crystal; space group; theory; result
monoclinic CsSrGa4H4; No. 10; DFT (r2SCAN); calculated VBM–CBM gap 0.00 eV
orthorhombic ZrTiCr2Fe2; No. 38; PET-OMat-S (machine-learned potential); "polycrystalline shear modulus in the Voigt-Reuss-Hill approximation 55.24 GPa; Young's modulus (Voigt–Reuss–Hill average) 147.1 GPa"